First-principles data

- D03 Fe3Ga (space group Fm-3m): r2SCAN meta-GGA (remark: doubtful; without LO-TO splitting) highest Γ-point phonon frequency 256 cm-1
- ZnAl2GeN4 (space group I-42m): DFT (PBEsol) (remark: without LO-TO splitting) highest Γ-point phonon frequency 727 cm-1
- TiNi2 (space group Fd-3m), uniaxial strain ε = -1.6% along [001]: DFT (PBEsol) (remark: without LO-TO splitting) highest Γ-point phonon frequency 425 cm-1
- Ta2Mn3Si (space group R-3m): SevenNet-l3i5 (machine-learned potential) (remark: without LO-TO splitting) highest Γ-point phonon frequency 438 cm-1
- Sr2CaTe3 (space group P-3m1): r2SCAN meta-GGA (remark: without LO-TO splitting) highest Γ-point phonon frequency 199 cm-1
- HfMoSe2Te2 (space group P-3m1): r²SCAN+rVV10 (remark: without LO-TO splitting) highest Γ-point phonon frequency 259 cm-1
- InAlO2 (space group P63/mmc): PET-OMAD-S (machine-learned potential) (remark: without LO-TO splitting) highest Γ-point phonon frequency 669 cm-1
- MgNi3S4 (space group P-43m): DFT (PBEsol) (remark: without LO-TO splitting) highest Γ-point phonon frequency 459 cm-1
- ZnSbSe2S (space group P-1): rVV10 (remark: without LO-TO splitting) highest Γ-point phonon frequency 324 cm-1
- L12 PtPd3 (space group Pm-3m): HSE06 hybrid DFT (remark: without LO-TO splitting) highest Γ-point phonon frequency 219 cm-1
- K2Pd3Se4 (space group Fmmm): DFT (PBEsol) (remark: without LO-TO splitting) highest Γ-point phonon frequency 258 cm-1
- 1T-SnSe2 (space group P-3m1), uniaxial strain ε = +2% along [0001]: r²SCAN+D3(BJ) (remark: without LO-TO splitting) highest Γ-point phonon frequency 252 cm-1
- LuBi2O4Cl (space group P4/mmm), constrained to the SmBi2O4Cl lattice: r2SCAN meta-GGA (remark: without LO-TO splitting) highest Γ-point phonon frequency 541 cm-1
- NaH2I (space group Pmmn): r2SCAN meta-GGA (remark: without LO-TO splitting) highest Γ-point phonon frequency 4429 cm-1
- Cs2SrCl4 (space group I4/mmm), on the lattice of Cs2CaCl4: DFT (PBEsol) (remark: without LO-TO splitting) highest Γ-point phonon frequency 336 cm-1
- Rb5K3S4 (space group Pm): r2SCAN meta-GGA (remark: without LO-TO splitting) highest Γ-point phonon frequency 199 cm-1